DFT results

r2SCAN run on As4Te3 (R-3m), +1.6% biaxial strain in the (0001) plane, other dimensions held finished: DOS within ~0.2 eV of EF = 0.059 states/eV per atom, energy difference ΔE with respect to the unstrained lattice = 5.256 meV per atom, avg. in-plane stress (+ = tension) = 1.973 GPa
PET-OMat-S (machine-learned potential) run on tetragonal Mn₄PdAl₅ (P4/mmm) finished: isotropic shear modulus μ (Hill approximation) = 77.59 GPa, Hill Young's modulus EH = 197.5 GPa, elastic stiffness coefficient c11 = 292.5 GPa, elastic stiffness coefficient c12 = 54.24 GPa, elastic stiffness coefficient c13 = 112.2 GPa, elastic stiffness coefficient c33 = 174.3 GPa
DD-r2SCANH run on ZnAl2O4 spinel (Fd-3m), +1% uniaxial strain along [110] finished: computed VBM–CBM gap = 7.43 eV
PBEsol+DMFT run on monoclinic CoGeF₄ (C2/c), pressurized to 3 GPa finished: long-time d-shell moment in the paramagnet (maximum over sites) = 2.930 μB, maximum equal-time d-shell moment = 2.942 μB
PET-OMat-S (machine-learned potential) run on LaTiCu2Ni2 (P-3m1) finished: compression modulus = 94 GPa
PBEsol run on tetragonal Ta₃TiCr₂Pt₂ (I4mm) finished: compression modulus = 236 GPa
PBEsol run on orthorhombic NbW₂Al₆ (C222) finished: optical reflectivity at a wavelength of 589 nm = 49.29 %, 589 nm refractive index = 2.301, extinction coefficient k at 589 nm = 2.694, 193 nm refractive index = 1.805, extinction coefficient k at 193 nm = 3.262
PBEsol run on Heusler ZrRu₂Sn finished: Poisson's ratio (Voigt–Reuss–Hill average) = 0.280, longitudinal acoustic velocity (polycrystalline average) = 5.858 km s⁻¹, transverse elastic wave velocity in the polycrystal = 3.238 km s⁻¹, Debye temperature from elastic constants = 423.5 K
r2SCAN run on cubic Y₄Ir₇Pb₆ (Im3̄m), in the unit cell of Y₄Ir₇Ge₆ finished: Poisson's ratio (Voigt–Reuss–Hill average) = 0.313, longitudinal acoustic velocity (polycrystalline average) = 5.381 km s⁻¹, transverse elastic wave velocity in the polycrystal = 2.805 km s⁻¹, Debye temperature from elastic constants = 362.1 K
HSE06 run on hexagonal CdZn₅ (P6̄2m) (remark: doubtful: it includes the strain energy of another functional's geometry) finished: enthalpy of formation = 0.07 eV atom⁻¹
r2SCAN+rVV10 run on tetragonal Ca₃Re₂O₇ (I4/mmm) finished: DOS within ~0.4 eV of EF = 0.360 states/eV per atom
r2SCAN run on monoclinic InGa₆P₄Sb₃ (Cm), +1% [010] uniaxial strain finished: strong-absorption onset (α = 10 μm⁻¹) = 1.973 eV, optical reflectivity at a wavelength of 589 nm = 38.72 %, 589 nm refractive index = 4.187, extinction coefficient k at 589 nm = 0.651, 193 nm refractive index = 1.112, extinction coefficient k at 193 nm = 2.598
PBEsol run on tetragonal SrWNiAs₂ (I4̄m2) finished: cell volume per atom = 19.6 Å^3/atom
LDA (VWN) run on TaW7 (P4/mmm) finished: computed VBM–CBM gap = 0.00 eV
r2SCAN run on trigonal PbCdSnTe₃ (P3m1), under biaxial strain of +1.2% in the (0001) plane finished: cell volume per atom = 32.1 Å^3/atom
TASK run on C10H24N2NiO6 (C2) finished: maximum local spin moment = 1.692 μB